When the calcium-tantalum pair (Ca_{Hf}–Ta_{Hf}) in monoclinic hafnia (charge -2, spin 1/2, about C1 symmetry, nucleus: O with 1 Hf at 1.98 Å, 1 Ta at 1.99 Å and 1 Ca at 2.33 Å, 1.99 Å from the atom with the most spin) is calculated with DD-PBE0 on HSE06 geometries (remark: the sign means little, as η is near 1), the nuclear quadrupole coupling constant of ¹⁷O is -1.90 MHz.